{"formula": "orthorhombic Cs2SrCaBi2", "sg": "Pmc2_1", "xc": "mBJ", "computed E_g^dir − E_g (mBJ) [eV]": 0.00}
{"formula": "orthorhombic barium titanium trisulfide", "sg": "Cmc2_1", "xc": "mBJ", "computed E_g^dir − E_g (mBJ) [eV]": 0.00}
{"formula": "cubic perovskite AgNiF3", "xc": "mBJ", "computed E_g^dir − E_g (mBJ) [eV]": 0.05}
{"formula": "Bi2ZnO6", "sg": "P42/mnm", "xc": "mBJ", "computed E_g^dir − E_g (mBJ) [eV]": 0.35}